{"formula": "MnSnSe3", "sg": "R3", "case": "spins alternating (0001) planes", "xc": "DFT-r2SCAN", "DOS within ~0.2 eV of E_F [states/eV per atom]": 0.470, "degree of spin polarisation around E_F [%]": -48.20, "largest on-site spin moment [Bohr magnetons]": 4.283}
{"formula": "RbF", "sg": "#225", "case": "uniaxially strained by +1% along [110]", "expt.": "unstrained RbF (Fm-3m): band gap 10.4 eV", "xc": "DFT-HSE06", "calculated band gap [eV]": 8.04}
{"formula": "CuLi2O2", "sg": "#15", "case": "uniaxially strained by -1.5% along [100]", "xc": "WC", "DOS within ~0.2 eV of E_F [states/eV per atom]": 0.596}
{"formula": "BAl3Sb2As2", "sg": "Amm2", "xc": "MACE-MPA-0 (machine-learned potential)", "Θ_D (elastic) [K]": 287.7}
{"formula": "Sn4S2SeTe", "sg": "#47", "xc": "DFT (LDA)", "mean atomic volume [Å³ per atom]": 25.7}
{"formula": "SrGeP2", "sg": "#156", "xc": "DFT-PBEsol", "ΔE_f [eV per atom]": -0.11}
{"formula": "SnSi4C5", "sg": "#44", "xc": "PET-OMAD-S (machine-learned potential)", "arithmetic mean of the Voigt and Reuss shear moduli [GPa]": 142.5, "VRH Young's modulus [GPa]": 343.1}
{"formula": "In2PI", "sg": "#160", "case": "under an applied pressure of 1 GPa", "xc": "PBE+D3", "remark": "doubtful", "conduction-band effective mass [m₀]": 0.38}